First-principles data

| Crystal | Symmetry | System | Method | Remark | E_surf [J/m²] |
|---|---|---|---|---|---|
| Sr₂Ni₃(101̄0) slab | No. 164 | t_film = 3.5 Å | r2SCAN+rVV10 | - | 1.2 |
| Ca₂HfPbO₆(010) slab | No. 14 | t_film = 11.6 Å | r2SCAN+rVV10 | doubtful: it includes the strain energy of another functional's geometry | 1.5 |
| SrNi3Ge2 | P63/mmc | (10-10) surface, 6.9 Å film | r2SCAN | - | 1.6 |
| CoPt₂Cu₂(112̄0) slab | No. 160 | t_film = 6.7 Å | r2SCAN | - | 1.9 |
| TaVMo | P4/nmm | (100) surface, 7.8 Å film | TM | doubtful: it includes the strain energy of another functional's geometry | 3.3 |
| SrH2PbO2Br2 | Cm | (010) surface, 8.1 Å film | MACE-MPA-0 (machine-learned potential) | - | 0.4 |
| V₅Mo₇(100) slab | No. 12 | t_film = 12.9 Å | HSE06 | doubtful: it includes the strain energy of another functional's geometry | 3.2 |
| Ir₇Rh₃(100) slab | No. 12 | t_film = 13.5 Å | r2SCAN | - | 2.9 |
| Sc₂Ni₃Si(101̄0) slab | No. 194 | t_film = 12.8 Å | r2SCAN+rVV10 | - | 2.2 |
| TiIr₈(110) slab | No. 139 | t_film = 17.2 Å | r2SCAN | - | 2.9 |
| Hg₂ZnSTe₂(100) slab | No. 119 | t_film = 6.5 Å | PET-OMAD-S+D3(BJ) (machine-learned potential) | - | 0.5 |
| LaFeSi₂(001) slab | No. 63 | t_film = 8.0 Å | HSE12s | doubtful: it includes the strain energy of another functional's geometry | -0.1 |
| Au₄Cu₄Sn(001) slab | No. 87 | t_film = 4.3 Å | r2SCAN | doubtful: it includes the strain energy of another functional's geometry | 1.0 |
| Ti2NbMo3 | Amm2 | (010) surface, 6.5 Å film | HSE06 | doubtful: it includes the strain energy of another functional's geometry | 2.7 |
| MgYPt₄Al₂(112̄0) slab | No. 166 | t_film = 4.3 Å | r2SCAN+D3(BJ)-ATM | doubtful: it includes the strain energy of another functional's geometry | 1.6 |
| Na₂SrO₂(112̄0) slab | No. 164 | t_film = 7.5 Å | MACE-MPA-0+D3(BJ) (machine-learned potential) | - | 1.0 |